First-principles data

Co<sub>7</sub>Al (space group Fm-3m, No. 225) by PET-OMat-S (machine-learned potential) → volume 11.1 A^3/atom